{"compound": "monoclinic calcium vanadium oxide (CaV3O5)", "space_group": "P21/m", "method": "r2SCAN+U", "B0 [GPa]": 173}
{"compound": "monoclinic Mg2GeSiN4", "space_group": "Pc", "method": "DFT-r2SCAN", "total magnetic moment per atom [μB/atom]": 0.0}